{"compound": "ScAu2Ga", "space_group": "P63/mmc", "method": "r2SCAN", "density ρ [g/cc]": 11.45, "cohesive energy E_c [eV atom⁻¹]": 4.09, "total density of states (TDOS) at E_F [per eV per atom]": 0.52}
{"compound": "trigonal CaAu(BF₄)F₆", "space_group": "P3", "method": "optB88-vdW", "density ρ [g/cc]": 3.60, "formation energy with respect to competing phases [meV per atom]": 36}
{"compound": "monoclinic Ti₅Rh₈Ga₃", "space_group": "Cm", "method": "r2SCAN", "density ρ [g/cc]": 9.27, "cohesive energy E_c [eV atom⁻¹]": 5.58, "total density of states (TDOS) at E_F [per eV per atom]": 0.351}
{"compound": "Li2Ca2MgSn2Te6", "space_group": "R3m", "method": "r²SCAN+rVV10", "density ρ [g/cc]": 4.72, "formation energy with respect to competing phases [meV per atom]": 38, "cohesive energy E_c [eV atom⁻¹]": 3.49}